First-principles data

rutile SnO$_{2}$, V$_{\mathrm{O}}$ defect, charge +1, spin 1/2, about C2v symmetry, nucleus: O with 3 Sn at 2.05 to 2.12 Å, 2.05 Å from the atom with the most spin; DFT-HSE06; isotropic ¹⁷O hyperfine coupling a: -116 MHz; axial ¹⁷O hyperfine coupling b (A∥ = a + 2b): -10.8 MHz; quadrupole coupling eQVzz/h of ¹⁷O: 7.81 MHz; field-gradient asymmetry η: 0.05; net spin on the atom (in its Voronoi cell): 0.081 electrons; net s spin on the atom (in its PAW sphere): 0.013 electrons
Pd single atom on pristine GaS monolayer, free-standing, adsorption configuration, supercell of 64 atoms excluding the adatom; HSE06+rVV10 on r2SCAN+rVV10 geometries; highest filled level relative to the vacuum (on the atom's side): -6.17 eV; lowest empty level relative to the vacuum (on the atom's side): -3.51 eV
bare Pt(111), reaction Ru(dmbd)(CO)3 → Ru(dmbd)(CO)2* + CO* (Ru(dmbd)(CO)3 = tricarbonyl(2,3-dimethylbutadiene)ruthenium), 1.07 nm² cell; r2SCAN+rVV10 (remark: this method missed its lab check on barriers; its electronic state is in doubt); transition-state energy (relative to the separated reactants): -3.02 eV
nonpolar o-phase (Pbcn) Hf$_{0.5}$Zr$_{0.5}$O$_{2}$ (100) film with 2 layers of metal ions and vacuum on both sides, indices in the a, b, c = 4.9, 5.7, 5.2 Å setting, Hf/Zr alternating plane by plane, adsorbate-free; HSE06 on r2SCAN+rVV10 geometries (remark: not checked against measurements; the film left that phase as it relaxed, and what it became depends on the search); excess energy per surface area (mean of both faces, relative to the crystal): 1.176 J/m²; energy relative to the bulk monoclinic (P21/c) phase: 1172.3 meV per cation; magnitude of the difference between its faces' vacuum levels: 0.00 eV
wurtzite Al0.67Sc0.33N with Mg on 4.17% of the cation sites and O on 4.17% of the anion sites, stress-free, one quasi-random Al30Sc16Mg2N46O2 cell, uniform polarization reversal through the layered hexagonal structure; DFT (LDA); spontaneous polarization (half the charge switched along c): 100.6 μC/cm²
CH$_{3}$CHCH$_{2}$N(CH$_{3}$)CH$_{3}$* → CH$_{3}$N(CH$_{3}$)CH$_{2}$CHCH$_{2}$* + H* on Ni/Si-terminated NiSi(111); r2SCAN+rVV10//rev-vdW-DF2 (remark: the same calculation in rev-vdW-DF2 missed its lab check); activation barrier from the adsorbed reactant: 1.73 eV
AlMe2Cl adsorbate on pristine GaAs(110), molecular adsorbate, areal density 0.74 nm⁻²; r2SCAN+rVV10 (remark: this method missed its lab check; counts from the monomer, though the vapour can be largely dimers); adsorption energy (negative if bound): -1.60 eV
dissociative attachment process e + SiH$_{3}$O → H⁻ + Si(O)H$_{2}$ in the gas phase, parent molecule: siloxy radical; CCSD(T)//ωB97X-D3(BJ) (remark: not checked against measurements); thermochemical threshold energy at 0 K: 0.48 eV
CHCCHCHCC* → CHCCH* + CHCC* step on the Si-terminated PtSi(011) surface, indexed with b < a < c; RPBE//rev-vdW-DF2 (remark: not checked against measurements); reaction energy (each species adsorbed separately): 0.97 eV
second intermediate (IM2) in Si-N bond cleavage by H$_{3}$PO$_{4}$(aq) in silicon nitride modeled as the cluster Si(NH$_{2}$)$_{2}$F-NHSiH$_{3}$, 2 further explicit waters, etchant at 1 mol/L, associative path; at this point: adduct; ωB97M-V/SMD//B3LYP-D4; Si-N Wiberg bond order (bond to the leaving group): 0.82; intrinsic atomic orbital charge on the central Si: 1.85 e; intrinsic atomic orbital charge on the leaving N: -1.19 e; Si-O Wiberg bond order (new bond): 0.66
surface reaction CH$_{2}$CH(O)CHC_ads → CHCH(O)CHC_ads + H_ads on single-crystal Ir(111); harmonic transition-state theory on RPBE//rev-vdW-DF2; log10 of the forward rate constant in s⁻¹ (200 °C): 5.4; log10 of the forward rate constant in s⁻¹ (300 °C): 6.8; log10 of the forward rate constant in s⁻¹ (400 °C): 7.8; log10 of the backward rate constant in s⁻¹ (300 °C, per site at unit coverages): 9.4
aqueous-phase oxidation of SiH$_{2}$(GeH$_{3}$)-GeH$_{3}$ (a cluster representing SiGe) at the Si-Ge bond by the ClO⁻ ion, multistep oxidation in 1 M etchant with 3 extra explicit solvent waters; ωB97M-V/C-PCM//B3LYP-D4 (remark: this method missed its lab check; the change with temperature is unreliable; ωB97M-V's barriers for Ge and SiGe are far above those from measured etch rates); log10 of the Eyring rate per bond in s⁻¹ (80 °C, 1 mol/L of etchant): 3.3
amorphous Al$_{2}$O$_{3}$ with 7.2×10¹⁴ OH/cm², reaction OctSH → C8H17S* + H* (by S-H scission; OctSH = 1-octanethiol), 2.22 nm² supercell; ωB97M-V//r2SCAN+rVV10 (remark: not checked against measurements; one patch of a glass that a learned potential made; the slab has a lower form); reaction energy (from the separated reactants to the adsorbed products): -0.74 eV
amorphous In-Ga-Zn oxide (In:Ga:Zn = 1:1:4), In atom (bonded to 5 O; 3.75 Å from the defect) at interstitial H (charge -1; as a hydroxyl; nearest metals Zn at 2.3 Å, In at 2.6 Å, Ga at 2.7 Å, In at 2.8 Å and Ga at 2.8 Å); DFT-r2SCAN (remark: such values missed their lab check, which had only other elements; a learned potential made the glass; it may ionize in a larger cell; metals trap two of the electrons, and in HSE06 such forms are almost never as stable as charge +1); quadrupole coupling C_Q of ¹¹⁵In: -222 MHz; field-gradient asymmetry η: 0.59
third intermediate in the aqueous cleavage of the Hf-O bond of Hf(OH)3-OHf(OH)3 (a cluster model of HfO2) by HF2⁻, 1 further explicit water, etchant at 1 mol/L, a path on which the metal first binds the new group; at this point: with the bond whole and a new group other than water on the metal; B3LYP-D4/C-PCM; Hf-O distance (bond to the leaving group): 2.157 Å
gas-phase reaction Ga(dmp)3 → Ga(dmp)2 + dmp, dmp: 3-dimethylaminopropyl; r2SCAN-D4//PBE0-D3(BJ) (remark: not checked against measurements); bond dissociation enthalpy at 298 K: 280.4 kJ/mol
ring cleavage of cyclo[BBB]* to give BBB* on the (111) facet of Rh; RPBE//rev-vdW-DF2 (remark: not checked against measurements); reaction energy (each species adsorbed separately): -0.88 eV
orthorhombic Pca2₁ HfO$_{2}$, epitaxial constraint: polar phase (011), biaxial strain +3%, orientation chosen by lowest energy for this phase; HSE06 on r2SCAN+rVV10 geometries (remark: not checked against measurements); calculated band gap: 6.14 eV
polar orthorhombic (Pca21) HfO2 with Sc on 12.5% of the cation sites and compensating vacancies on 3.12% of the O sites, (001) film at +2% biaxial strain, one quasi-random Hf28Sc4O62 cell, single domain, axis 1 the long one and 3 along the polarization as counted from fluorite; DFT-PBEsol (remark: not checked against measurements); elastic constant C44: 74 GPa; elastic constant C55: 59 GPa; elastic constant C66: 90 GPa
AlClI$_{3}$ adsorbed on Al$_{3}$Sc(111) exposing both Al and Sc atoms; rev-vdW-DF2 (remark: this method missed its lab check; some starts fell apart, so it may be short-lived); formation energy (against Al(s), HCl(g), HI(g) and H2(g)): -6.22 eV
bare TiN(100) surface relative to an amorphous Si$_{3}$N$_{4}$ surface with NH$_{2}$ and NH densities of 4.3 and 4.3 nm⁻², initial uptake of tricarbonyl(trimethylenemethane)ruthenium after the inhibitor acetic acid (100 Pa; a full layer wherever it stays), precursor partial pressure 10 Pa; transition-state theory on r2SCAN+rVV10 (no better than guessing on published processes) (remark: this method missed its lab check on sticking probabilities; first steps on ideal surfaces, not a film's selectivity; one patch of a glass that a learned potential made; the slab has a lower form; this approach missed its lab check on selectivity; uptake on Si3N4 is rough; uptake on TiN(100) may be too low); log10 of the uptake rate on TiN(100) over that on Si3N4 (150 °C): -19.5; log10 of the uptake rate on TiN(100) over that on Si3N4 (250 °C): -16.2; log10 of the uptake rate on TiN(100) over that on Si3N4 (350 °C): -13.9
the gas-phase ion-pair formation e⁻ + MgCl(SH) → MgCl⁺ + SH⁻ + e⁻; r2SCAN-D4//ωB97X-D3(BJ) (remark: not checked against measurements); thermochemical threshold energy at 0 K: 9.00 eV
wurtzite AlN, Si$_{\mathrm{N}}$ defect, net spin moment: 2 μB for charge +1, 1 μB for charge 0; DD-r2SCAN (remark: such values missed their lab check); vertical emission energy if radiative (electron capture at charge +1): 3.05 eV; vertical photoionization energy (electron release from charge 0): 4.66 eV; vertical emission energy if radiative (hole capture at charge 0): 1.99 eV; vertical photoionization energy (hole release from charge +1): 3.60 eV
CHNH adspecies on the Si-terminated (011) surface of IrSi (cell axes b < a < c); rev-vdW-DF2; shortest bond from adsorbate C to surface Ir: 1.99 Å; shortest bond from adsorbate N to surface Si: 1.83 Å; C-H bond length within the adsorbate: 1.10 Å; C-N bond length within the adsorbate: 1.32 Å; N-H bond length within the adsorbate: 1.02 Å
the coincidence interface of RuAl(110) with Ti-terminated TiN(111), matched at 13:21 surface cells, rotated by 11.3°, TiN strained by 1.7% and -1.2%; DFT-r2SCAN (remark: an idealized interface); shortest Al-N distance across the interface: 3.57 Å; shortest Al-Ti distance across the interface: 2.63 Å; shortest Ru-N distance across the interface: 3.34 Å; shortest Ru-Ti distance across the interface: 2.37 Å
cubic As1 In1 (F$\bar{4}$3m), (112) APB, after in-plane rigid-body translation from the ideal structure, average of two inequivalent boundaries; HSE06 on r2SCAN geometries (remark: not checked against measurements; the cell has little or no gap; the two boundaries charge each other, so it depends on their spacing); fault energy: 620 mJ/m²
SrTiO$_{3}$ crystallized in a perovskite lattice, (110) film clamped to the lattice of SrMoO3, space group Cc, pseudocubic axes a ≤ b, single domain at 0 K and fixed strain; DFT (LDA) (remark: the same calculation in r2SCAN+rVV10 missed its lab check; the cell is polar, so this may be a frozen ferroelectric's response; omits the quantum motion that keeps real SrTiO3 non-polar); lowest principal static permittivity: 135; middle principal static permittivity: 264; highest principal static permittivity: 494
elementary step SiClF$_{2}$* + * → SiClF* + F* on TaSi$_{2}$(10$\bar{1}$2) with Si termination; optB88-vdW//rev-vdW-DF2 (remark: the same calculation in rev-vdW-DF2 missed its lab check; the top lies below the separated reactants or products); activation barrier from the adsorbed reactant: 0.26 eV
gaseous CH2Br, name: bromomethyl radical; ωB97M-V//ωB97X-D3(BJ); C 2p share of the extra electron's orbital in the relaxed anion: 68 %; C 2s share of the extra electron's orbital in the relaxed anion: 14 %; Br 4p share of the extra electron's orbital in the relaxed anion: 14 %; root-mean-square radius of the extra electron's orbital in the relaxed anion: 1.6 Å
Ge (Fd-3m), under a constant hydrostatic tension of 2 GPa; DFT-PBEsol; lattice constant a: 5.737 Å
SiH3(NiPr2) adsorbed on bare Cu(111), coverage 1.14 per nm², intact; r2SCAN+rVV10 (remark: this method missed its lab check; at best metastable, as a reacted form is lower in r2SCAN+rVV10); adsorption energy (negative if bound): -1.21 eV
cubic Al1 Sb1 (F$\bar{4}$3m), Ni$_{\mathrm{i}}$ defect; DD-RSH-CAM (remark: a lower state may be missing; this method missed its lab check); highest stable charge: 1 e; lowest stable charge: -1 e